Computed values

When the (10-10) surface of Co5 Pd1 [P-3m1] (t_film = 4.4 Å) is calculated with hybrid DFT (HSE06) (remark: doubtful: the cells may be in different spin or electronic states, so their differences needn't come from the stated change), the net magnetic moment is 1.73 μB/atom.

When the (100) surface of Ni2 Sn1 U2 [P4/mbm] (t_film = 6.7 Å) is calculated with DFT (r2SCAN) (remark: doubtful: this method may have relaxed the cell to another structure than the given one), the net magnetic moment is 1.00 μB/atom.

We ran DFT (r2SCAN) on B1 Fe1 Y1 [P4/nmm] and found that its net magnetic moment is 0.39 μB/atom.

We ran hybrid DFT (HSE06) on the (10-10) surface of C1 Co1 Zr1 [P-62m] (t_film = 15.4 Å) (remark: doubtful: the cells may be in different spin or electronic states, so their differences needn't come from the stated change) and found that its net magnetic moment is 0.41 μB/atom.

When UCuBi2 [P4/nmm] is calculated with r2SCAN+SOC (remark: not the ground state), the net magnetic moment is 0.63 μB/atom.

When the (110) surface of Fe2 O6 Sr1 Zr1 [Pmn2_1] (t_film = 8.8 Å) is calculated with hybrid DFT (HSE06) (remark: not the ground state; doubtful: the cells may be in different spin or electronic states, so their differences needn't come from the stated change), the net magnetic moment is 0.90 μB/atom.

We ran PBEsol+D3(BJ)-ATM on the (10-10) surface of Pt1 Sn1 U1 [P-62m] (t_film = 12.6 Å) and found that its net magnetic moment is 0.88 μB/atom.

When the (0001) surface of Co [P6/mmm] (10.4 Å film) is calculated with hybrid DFT (HSE06) (remark: doubtful: the cells may be in different spin or electronic states, so their differences needn't come from the stated change), the net magnetic moment is 1.90 μB/atom.